Simulation summary

| compound | system | functional | remark | result |
|---|---|---|---|---|
| otherwise H-covered Ge(001)-2×1 under +1.5% in-plane strain | reaction Cl* + H* → HCl(g) (recombinative desorption) with one atom from each of two neighbouring top atoms that aren't dimerised (GeH-Cl and GeH-H), periodic surface cell, 2.64 nm² | transition-state theory on HSE06-D3(BJ)//r2SCAN+rVV10 with a ωB97M-V cluster correction | r2SCAN+rVV10 missed its lab check on barriers; a lower path may exist | log10[k(300 °C)/s⁻¹] -6.1; log10[k(400 °C)/s⁻¹] -3.2; log10[k(500 °C)/s⁻¹] -1.1 |
| clean silicon (001) 2×1 surface with one antimony atom just beneath the site | reaction PH3(g) → PH2* + H* (dissociative adsorption) at the two atoms of one dimer (bare Si and bare Si), periodic surface cell, 2.36 nm² | transition-state theory on RPBE//r2SCAN+rVV10 | r2SCAN+rVV10 missed its lab check on barriers | log10 k_ads→TS (k in s⁻¹) at 800 °C 9.5; log10 k_ads→TS (k in s⁻¹) at 1000 °C 10.0 |
| otherwise hydrogen-covered silicon (110) surface | reaction SiHCl3(g) → SiCl3* + H* (dissociative adsorption) at two bonded surface atoms (bare Si and bare Si), periodic surface cell, 1.25 nm² | transition-state theory on HSE06-D3(BJ)//r2SCAN+rVV10 | r2SCAN+rVV10 missed its lab check on barriers | log10 k_ads→TS (k in s⁻¹) at 800 °C 9.1; log10 k_ads→TS (k in s⁻¹) at 1000 °C 9.5 |
| low-cristobalite SiO2(101) carrying 4.9 NH2 per 100 Å² | reaction N-H* + InMe3 → N-InMe2* + CH4 (first ligand exchange), slab area 1.63 nm² per cell | transition-state theory on HSE06-D3(BJ)//r2SCAN+rVV10 with a CCSD(T) cluster correction | r2SCAN+rVV10 missed its lab check on barriers; the surface is metastable, as it has a lower form | log10 surface reaction rate constant (s⁻¹, from the adsorbed state, 100 °C) -6.1; log10 surface reaction rate constant (s⁻¹, from the adsorbed state, 200 °C) -2.1; log10 surface reaction rate constant (s⁻¹, from the adsorbed state, 300 °C) 0.5; log10 surface reaction rate constant (s⁻¹, from the adsorbed state, 400 °C) 2.3 |